Within DFT-r2SCAN, Y3ZnS2 (space group Immm) is found to have a product λ⟨ω²⟩ of EPC constant and mean square phonon frequency in r2SCAN, with any SOC correction of 116 meV² and a logarithmically averaged phonon energy ħω_log of 17.0 meV.
Zr4NbC5 (space group I4/mmm) was studied in phonons alone in r2SCAN, at 300 K, where its r2SCAN electron mean free path at 300 K, including any spin-orbit correction equals 7.6 nm and its phonon-limited electrical resistivity at 300 K equals 26.70 μΩ-cm.
Experimentally, Mn3Al2Si3O12 (Ia-3d) has a bulk modulus of 174 GPa (spessartine, 298 K). Mn3Al2Si3O12 (space group Ia-3d) was studied in r2SCAN+U, where its compression modulus equals 179 GPa.
CeSnPN (space group R-3m) was studied in r2SCAN+rVV10, where its enthalpy of formation equals -1.1 eV atom⁻¹.
Within r2SCAN+rVV10, Ag2SnTe2Se (space group Cmc21) is found to have a shear modulus μ of 12 GPa and a modulus of elasticity in tension of 32 GPa.
Li2Ti2O5 (lithium dititanate) (space group Ccc2) was studied in DFT-HSE06, where its BTE-calculated a-axis lattice thermal conductivity κ_L at T = 300 K at the HSE06 level equals 5.87 W/mK, its lattice thermal conductivity along the b axis at 300 K from the Boltzmann transport equation with HSE06 equals 4.59 W/mK, its HSE06 κ_ph(300 K) along the crystallographic c axis from the Peierls–Boltzmann equation equals 6.45 W/mK, its phonon MFP at 50% of cumulative κ_L at 300 K from the HSE06 Boltzmann transport equation equals 37.6 nm, its directionally averaged lattice thermal conductivity κ_L of the isotopically pure crystal at 300 K from the HSE06 phonon BTE equals 5.66 W/mK and its 4-phonon scattering normalised by total scattering for heat-transporting modes at 300 K (phonon Boltzmann equation, HSE06 hybrid DFT) equals 17.0 %.
alpha-copper(II) orthovanadate (space group P-1) (temperature: 300) was studied in DFT-HSE06, where its 4-phonon scattering normalised by total scattering for heat-transporting modes at 300 K (phonon Boltzmann equation, HSE06 hybrid DFT) equals 10.2 % and its phonon MFP at 50% of cumulative κ_L at 300 K from the HSE06 Boltzmann transport equation equals 25.5 nm.
Within DFT-r2SCAN, RbY(TeO3)2 (1 0 1) (space group Pnma) is found to have an ionisation energy of 5.3 eV.
The (111) surface of C2F6 (space group C2/m) was studied in r2SCAN+rVV10, where its surface energy equals 0.1 J/m^2.
Experimentally, CdGa2Te4 (I-4) has a density of 5.77 g/cm³ (defect chalcopyrite). Within r2SCAN+rVV10, defect chalcopyrite cadmium gallium telluride (space group I-4) is found to have a calculated density of 5.66 g/cm³, a decomposition energy ΔE_d (compound minus competing phases) of -16 meV per atom and a crystal binding energy relative to isolated atoms of 2.93 eV atom⁻¹.
Within r2SCAN, harmonic, gamma-Nb4N3 is found to have a highest lattice vibrational frequency from the r2SCAN meta-GGA of 606 cm-1, a DFT (r2SCAN) frequency of the lowest-lying period-doubling lattice mode (imaginary taken as negative) of 111 cm-1, an upper-to-lower edge frequency ratio of the lowest phonon band gap (r2SCAN, 1 if no gap) of 1.7 and a C_V per unit volume at 298 K (r²SCAN, harmonic) of 2.758 MJ/(m³·K).
Within DFT-r2SCAN, the (0 0 1) surface plane of yttrium bismuth sulfide (Y4BiS2) (space group Cmcm) is found to have a workfunction of 3.3 eV.